Simulation summary

HSE06 gives substitutional indium on the aluminum site (InAl) in Zr3CuAl3Si2 [P31m] (on 1 of 9 sublattice sites) a density of states within about 0.4 eV of the Fermi level of 0.283 states/eV per atom. optB88-vdW predicts that Ti2Pd3Te8Se2 [P3m1] has a density of states within about 0.4 eV of the Fermi level of 0.611 states/eV per atom. r2SCAN gives Sc4Rh7Ge6 [Im-3m] a density of states within about 0.4 eV of the Fermi level of 0.409 states/eV per atom. r2SCAN predicts that substitutional bismuth on the tungsten site (BiW) (site 1 of 2) in TaW2MoP4 [P3m1] (on 1 of 8 sublattice sites) has a density of states within about 0.4 eV of the Fermi level of 0.380 states/eV per atom. PBEsol gives W3Rh5 [Amm2] a density of states within about 0.4 eV of the Fermi level of 0.746 states/eV per atom. rev-vdW-DF2 gives Cd substituting for Ca in CaCuBN [P4/nmm] (1 in 8) a density of states within about 0.4 eV of the Fermi level of 0.262 states/eV per atom. r2SCAN predicts that substitutional nickel on the silicon site (NiSi) (4-fold site) in ScPt2Si2 [P4/nmm] (on 1 of 16 sublattice sites) has a density of states within about 0.4 eV of the Fermi level of 0.488 states/eV per atom. HSE06 predicts that substitutional arsenic on the cobalt site (AsCo) in C15 TiCo2 [Fd-3m] (on 1 of 16 sublattice sites) has a density of states within about 0.4 eV of the Fermi level of 0.835 states/eV per atom.